DFT results

Q: What does DFT-r2SCAN give for Ba3NiNb2O9 in P-3m1?
A: The bulk modulus K is 150 GPa.